DFT results

We ran r2SCAN+U on Ba4FeTi2O10 (No. 64) and found that its average on-site IFC (Ba) is 100 N/m, its average on-site IFC (Fe) is 473 N/m, its average on-site IFC (Ti) is 383 N/m and its average on-site IFC (O) is 169 N/m.

When Zn3Se2S (No. 9) is calculated with r²SCAN, the average on-site IFC (Zn) is 103 N/m, the average on-site IFC (Se) is 145 N/m and the average on-site IFC (S) is 148 N/m.

When TlTbTe2 (No. 166) is calculated with r2SCAN+rVV10, the average on-site IFC (Tl) is 25 N/m, the average on-site IFC (Tb) is 94 N/m and the average on-site IFC (Te) is 73 N/m.

When Ba2Ag2SbP (No. 187) is calculated with r2SCAN+rVV10, the average on-site IFC (Ba) is 61 N/m, the average on-site IFC (Ag) is 63 N/m, the average on-site IFC (Sb) is 115 N/m and the average on-site IFC (P) is 62 N/m.

When CsCaP3O9 (No. 62) is calculated with r²SCAN, the average on-site IFC (Cs) is 31 N/m, the average on-site IFC (Ca) is 144 N/m, the average on-site IFC (P) is 1039 N/m and the average on-site IFC (O) is 381 N/m.

We ran r2SCAN+rVV10 on WMo3Se4S4 (No. 156) and found that its average on-site IFC (W) is 399 N/m, its average on-site IFC (Mo) is 384 N/m, its average on-site IFC (Se) is 207 N/m and its average on-site IFC (S) is 197 N/m.

We ran r²SCAN on V3Zn2N (No. 213) and found that its average on-site IFC (V) is 226 N/m, its average on-site IFC (Zn) is 167 N/m and its average on-site IFC (N) is 267 N/m.

We ran r2SCAN+rVV10 on 2H-LaBr2 (No. 194) and found that its average on-site IFC (La) is 120 N/m and its average on-site IFC (Br) is 59 N/m.

We ran r²SCAN on Na2GeO3 (Cmc21) and found that its average on-site IFC (Na) is 63 N/m, its average on-site IFC (Ge) is 590 N/m and its average on-site IFC (O) is 240 N/m.

We ran r2SCAN+rVV10 on rhombohedral Sb and found that its average on-site IFC (Sb) is 86 N/m.

We ran r²SCAN on SrInF5 (No. 15) and found that its average on-site IFC (Sr) is 116 N/m, its average on-site IFC (In) is 282 N/m and its average on-site IFC (F) is 106 N/m.

When MgNiGe (No. 62) is calculated with r²SCAN, the average on-site IFC (Mg) is 74 N/m, the average on-site IFC (Ni) is 107 N/m and the average on-site IFC (Ge) is 151 N/m.